{"compound": "Rh", "space_group": "Fm-3m", "system": "cleavage through a sheet of interstitial B in the (111) plane, 4.0 B per nm² or 1 per 4 primitive cells of the plane, neutral cell, cut between atomic planes 2.19 Å apart", "method": "RPBE on rescaled r²SCAN geometries", "remark": "not checked against measurements; may be of another magnetic state", "change in the rigid work of separation per B atom (from the pure crystal's) [eV]": 0.27, "peak traction (in rigid separation, estimated at r2SCAN's peak opening) [GPa]": 30.1, "relative change in the peak traction (from the pure crystal's, estimated at r2SCAN's peak opening) [%]": 1.2}